| compound | case | method | remark | thermochemical threshold Eth(0 K) [eV] |
|---|---|---|---|---|
| the gas-phase dissociative electron attachment e⁻ + Nb(tBu)F4 → NbF4⁻ + tBu | - | PBE0-D3(BJ)//ωB97X-D3(BJ) | not checked against measurements | 0.52 |
| gas-phase ion-pair formation e⁻ + S(OH)(OtBu) → S(OtBu)⁺ (as loosely held pieces) + OH⁻ + e⁻ | - | PBE0-D3(BJ)//ωB97X-D3(BJ) | not checked against measurements | 9.23 |
| the gas-phase dissociative ionization e⁻ + SeMe(OtBu) → SeMe + OtBu⁺ (rearranged) + 2 e⁻ | - | PBE0-D3(BJ)//ωB97X-D3(BJ) | not checked against measurements | 8.09 |
| gas-phase dissociative electron attachment e⁻ + BMe2(hfac) → BMe2⁻ + hfac | hfac: hexafluoroacetylacetonato | B2GP-PLYP-D3(BJ)//ωB97X-D3(BJ) | not checked against measurements | 5.76 |